Simulation summary

## monoclinic HfO2 [P21/c], As on O's site, charge 0, spin 1/2, on the O site with 3 Hf at a mean 2.08 Å, about C1 symmetry, nucleus: Hf with 6 O at 2.02 to 2.24 Å and 1 As at 2.79 Å, 2.79 Å from the atom with the most spin
r²SCAN on HSE06 geometries results
remark: this charge is never the stable one; the isotropic part lacks core polarization
A_iso(¹⁷⁷Hf): 23.6 MHz
¹⁷⁷Hf anisotropic hyperfine parameter b (A∥ = a + 2b): 2.72 MHz

## reaction Ru(chd)* + O* → Ru(cyclo[CH2CHCHCHCHCH])* + OH* on Ru(10-11), chd: 1,3-cyclohexadiene
r²SCAN+rVV10//rev-vdW-DF2 results
remark: the same calculation in rev-vdW-DF2 missed its lab check
activation barrier from reactants adsorbed at infinite separation: 1.32 eV

## Si(100)-(2×1) passivated with one H per dimer atom, in which 3.4 H/nm² have been swapped for Cl, surface area of 1.18 nm² per cell
r²SCAN+rVV10 results
initial mean Bader charge of surface Si later bonded to 1 added Cl: 0.68 e
⟨q_Bader⟩ after modification, surface Si coordinated by 1 added Cl: 0.67 e
average backbond length to Si before the modification for surface Si bound to 1 of the added Cl (intact backbonds only): 2.373 Å
mean Si–Si back-bond length after modification, intact back bonds of surface Si bonded to 1 added Cl: 2.375 Å

## gaseous PtS2⁺, quartet, rearranged, cation of: platinum disulfide
PBE0-D3(BJ)//ωB97X-D3(BJ) results
remark: the doublet is spin-contaminated, so the true gap may differ much; a ground state's spin is unsure
electronic energy difference E(doublet) − E(quartet): 0.07 eV